Computed values

PBEsol gives AlNi2Zr (Fm-3m, no. 225) an electronic DOS in a window of about ±0.2 eV centered on the Fermi energy of 0.800 states/eV per atom, an average band velocity magnitude at E_F of 3.370 10⁵ m/s, a direction-averaged Drude plasma frequency of 4.483 eV and a ρ_0λ averaged over transport directions of 9.497 10⁻¹⁶ Ω m².
LDA predicts that MoTi3CN3 (Pmm2, no. 25) has an electronic DOS in a window of about ±0.2 eV centered on the Fermi energy of 0.433 states/eV per atom.
vdW-DF predicts that CoN (F-43m, no. 216) (under 12 GPa pressure) has an electronic DOS in a window of about ±0.2 eV centered on the Fermi energy of 0.742 states/eV per atom and an average band velocity magnitude at E_F of 4.903 10⁵ m/s.
WC gives Mg2PtZn (Fm-3m) an electronic DOS in a window of about ±0.2 eV centered on the Fermi energy of 0.301 states/eV per atom and an average band velocity magnitude at E_F of 10.83 10⁵ m/s.
r2SCAN+D3(BJ) predicts that Cu2AgSbTe4 (I-42m, no. 121) ((110) biaxial strain, ε = -1.5%) has an electronic DOS in a window of about ±0.2 eV centered on the Fermi energy of 0.140 states/eV per atom, an elastic strain energy of 3.576 meV atom⁻¹ and an avg. in-plane stress (+ = tension) of -1.325 GPa.
HSEsol predicts that Ga2RhIn3 (Immm, no. 71) has an electronic DOS in a window of about ±0.2 eV centered on the Fermi energy of 0.294 states/eV per atom.
MS0 gives Pb2SiGe3 (P3m1) an electronic DOS in a window of about ±0.2 eV centered on the Fermi energy of 0.112 states/eV per atom.
r²SCAN predicts that B2 YIn (Pm-3m) has an electronic DOS in a window of about ±0.2 eV centered on the Fermi energy of 0.476 states/eV per atom, an average band velocity magnitude at E_F of 4.754 10⁵ m/s, a direction-averaged Drude plasma frequency of 3.753 eV and a ρ_0λ averaged over transport directions of 22.48 10⁻¹⁶ Ω m².